Calculated properties

Q: What does r²SCAN+rVV10 give for the etch step F(g) → F (on its neighbour Si), with the surface's Si-Si parted (the first reaction of F• near the C-Si back bond of (*Si)CF3; once the site has reacted with 2 F2; C in place of the reacting Si atom) on silicon (100)-(2×1) with a single fluorine on each dimer atom (1.18 nm² cell)?
A: The length of the new Si-F bond in the product is 1.63 Å.

Task: estimate the r²SCAN+rVV10 result for the etch step (*N)3Si(NH2) + HF(g) → (*N)2SiF(NH2) + *NH (HF breaking the Si-N back bond) on β-Si3N4(10-10) with 4.5 NH2 and 4.5 NH per nm² (1.32 nm² cell).
Answer: length of the new Si-F bond in the product 1.62 Å and length of the new N-H bond in the product 1.02 Å

Q: What does r²SCAN+rVV10 give for the etch step (*O)3SiF + FNO(g) → (*O)2SiF2 + *ONO (FNO breaking the Si-O back bond) on a-SiO2 with a surface fluorine concentration of 4.1 at./nm² (at the Si that starts bonded to F at 1.56, O at 1.61, O at 1.62 and O at 1.64 Å, whose 1.64 Å bond breaks, 1.45 nm² cell) (remark: one patch of a glass that a learned potential made; one site of one small amorphous model; the surface is metastable, as it has a lower form)?
A: The length of the new Si-F bond in the product is 1.57 Å and the length of the new O-N bond in the product is 1.55 Å.

Q: What does r²SCAN+rVV10 give for the etch step (*Si)2SiF2 + F2(g) → (*Si)SiF3 + *SiF (F2 breaking the Si-Si back bond; once the site has reacted with 1 F2) on Si0.5Ge0.5(100)-(2×1):F (one F per dimer atom) (at the Si that starts bonded to F at 1.59, F at 1.59, Si at 2.33 and Si at 2.34 Å, whose 2.34 Å bond breaks, 1.22 nm² cell) (remark: one random arrangement of the alloy)?
A: The length of the new Si-F bond in the product (shorter of two) is 1.61 Å and the length of the new Si-F bond in the product (longer of two) is 1.64 Å.